DFT results

formula, symmetry, system, functional, remark, result
Bi2BrInO4, P4/mmm, -, r2SCANh, -, computed Eg^dir 3.164 eV
intermetallic Ti7Au, P4/mmm, -, GFN1-xTB (tight binding), -, GH 61.45 GPa; E_VRH 162.1 GPa; elastic tensor component C11 237.3 GPa; elastic tensor component C12 95.47 GPa; elastic tensor component C13 115.9 GPa; elastic tensor component C33 216.8 GPa
iron cobalt germanide (Fe2CoGe), P4/mmm, +0.5% biaxial strain in the (100) plane, BEEF-vdW, -, atomic volume 12.0 Å^3/atom
intermetallic MgHfAgZn, F-43m, -, HSE, -, computed energy gap 0.00 eV
AsCa5P7, Cm, -, LDA, doubtful: it includes the strain energy of another functional's geometry, formation energy per atom -0.98 eV atom⁻¹
Br4Cl2CsHfLi, C2, -, GGA-PBEsol, -, formation energy per atom -1.79 eV atom⁻¹
YAu2Ge2, I4/mmm, at 9 GPa, HSEsol, -, minimum optical phonon frequency ω_min at the Γ point (imaginary modes negative) 54.84 cm⁻¹
scandium hafnium nitride (ScHfN), P-6m2, -, r²SCAN, -, density of states within about 0.2 eV of the Fermi energy 0.346 states/eV per atom